LDA gives YAgAl4Ge2 (R-3m) a density of states within about 0.2 eV of the Fermi level of 0.204 states/eV per atom.
BEEF-vdW predicts that a (101) film of BaMgAu (about 12 Å thick (on the ordered crystal's own axes)) has a density of states within about 0.2 eV of the Fermi level of 0.764 states/eV per atom.
GGA-PBEsol predicts that RuCo3 (10-10) (P-3m1) (4.4-Å-thick slab) has a density of states within about 0.2 eV of the Fermi level of 1.237 states/eV per atom, a spin polarisation near the Fermi level of -47.55 % and a largest spin moment on one atom of 1.845 μB.
GGA-PBEsol gives Au3Ag2 (110) (I4/mmm) (6.1-Å-thick slab) (remark: doubtful) a density of states within about 0.2 eV of the Fermi level of 0.289 states/eV per atom.
GGA-PBEsol predicts that the (110) surface of TaRuO4 (I41md) (9.6 Å film) has a density of states within about 0.2 eV of the Fermi level of 0.409 states/eV per atom, a spin polarisation near the Fermi level of -13.27 % and a largest spin moment on one atom of 0.585 μB.
rVV10 predicts that a 2D form of germanium phosphide (R-3m) (4 layers thick) has a density of states within about 0.2 eV of the Fermi level of 0.067 states/eV per atom.
HISS gives TiPt3 (100) (I4/mmm) (7.8-Å-thick slab) a density of states within about 0.2 eV of the Fermi level of 0.430 states/eV per atom.
mTASK predicts that YWC2 (110) (Pnma) (4.3-Å-thick slab) has a density of states within about 0.2 eV of the Fermi level of 0.219 states/eV per atom.
GGA-PBEsol gives Ag5Al2 (10-11) (R-3m) (5.0-Å-thick slab) (remark: doubtful: the cells may differ in a second way, such as a distortion that only some of them made, so their differences needn't come from the stated change) a density of states within about 0.2 eV of the Fermi level of 0.344 states/eV per atom.
GGA-PBEsol gives Sc3SeS2 (001) (Immm) (16.7-Å-thick slab) a density of states within about 0.2 eV of the Fermi level of 0.632 states/eV per atom.
GGA-PBEsol gives a (110) film of TaPt5 (about 14 Å thick ({311} on the underlying cubic axes), with Pd for the outermost Pt) a density of states within about 0.2 eV of the Fermi level of 0.624 states/eV per atom.
BEEF-vdW predicts that Rh5Al (010) (Cmmm) (11.4-Å-thick slab) has a density of states within about 0.2 eV of the Fermi level of 1.178 states/eV per atom.
optB88-vdW gives LaFe2C2 (Fddd) a density of states within about 0.2 eV of the Fermi level of 0.569 states/eV per atom.
GGA-PBEsol gives CaSn2 (11-20) (R-3m) (8.8-Å-thick slab) a density of states within about 0.2 eV of the Fermi level of 0.640 states/eV per atom.
rev-vdW-DF2 gives HfPdAs (P-62m) a density of states within about 0.2 eV of the Fermi level of 0.590 states/eV per atom.
r2SCAN+SOC predicts that Ba3Au4Cu2 (C2/m) has a density of states within about 0.2 eV of the Fermi level of 0.382 states/eV per atom.
r²SCAN gives the (110) surface of Ir2CoZn (P4mm) (5.7 Å film) a density of states within about 0.2 eV of the Fermi level of 0.777 states/eV per atom, a spin polarisation near the Fermi level of -0.82 % and a largest spin moment on one atom of 1.914 μB.
GGA-PBEsol gives V5Al3 (100) (I4/mmm) (7.3-Å-thick slab) a density of states within about 0.2 eV of the Fermi level of 0.913 states/eV per atom.
GGA-PBEsol predicts that the (100) surface of V2PtSi2 (P4/mbm) (9.3 Å film) has a density of states within about 0.2 eV of the Fermi level of 0.915 states/eV per atom.
GGA-PBEsol gives Sc3SbSe2 (010) (C2/c) (11.7-Å-thick slab) a density of states within about 0.2 eV of the Fermi level of 0.654 states/eV per atom.
r²SCAN gives the (001) surface of SrMnZrN3 (P21/m) (14.6 Å film) a density of states within about 0.2 eV of the Fermi level of 0.274 states/eV per atom, a spin polarisation near the Fermi level of 24.66 % and a largest spin moment on one atom of 2.208 μB.
GGA-PBEsol gives Ti3C2N (Immm) a density of states within about 0.2 eV of the Fermi level of 0.260 states/eV per atom, a shear modulus (Hill average) of 213.1 GPa, a Young's modulus (Hill average) of 510.1 GPa, a Poisson's ratio (Hill average) of 0.197, a longitudinal speed of sound in a polycrystal of 10.43 km/s and a transverse speed of sound in a polycrystal of 6.406 km/s.
GGA-PBEsol gives Ta6Ru5Rh (110) (C2/m) (8.1-Å-thick slab) a density of states within about 0.2 eV of the Fermi level of 0.859 states/eV per atom.
r²SCAN gives Ir2Sn3 (100) (C2/c) (9.9-Å-thick slab) a density of states within about 0.2 eV of the Fermi level of 0.432 states/eV per atom.
HSE predicts that Au3Ag4 (Immm) has a density of states within about 0.2 eV of the Fermi level of 0.206 states/eV per atom.
r²SCAN gives Ni5Al (10-10) (P-62m) (7.4-Å-thick slab) a density of states within about 0.2 eV of the Fermi level of 0.968 states/eV per atom, a spin polarisation near the Fermi level of -51.53 % and a largest spin moment on one atom of 0.697 μB.
r²SCAN predicts that TiTaNbIr (110) (F-43m) (13.4-Å-thick slab) has a density of states within about 0.2 eV of the Fermi level of 0.836 states/eV per atom.
r2SCAN+SOC gives Mg3PdZn (001) (C2/m) (11.3-Å-thick slab) a density of states within about 0.2 eV of the Fermi level of 0.417 states/eV per atom.
r2SCAN+rVV10+SOC predicts that CaAgCuSi2 (I-4m2) has a density of states within about 0.2 eV of the Fermi level of 0.269 states/eV per atom.
GGA-PBEsol predicts that Pd5Cu4 (I4/mmm) has a density of states within about 0.2 eV of the Fermi level of 0.794 states/eV per atom.
HSE predicts that Ir2Rh7 (11-20) (P-31m) (4.6-Å-thick slab) (remark: doubtful) has a density of states within about 0.2 eV of the Fermi level of 0.895 states/eV per atom.
HSE gives VRuNiGa (100) (I-4m2) (5.7-Å-thick slab) a density of states within about 0.2 eV of the Fermi level of 0.477 states/eV per atom.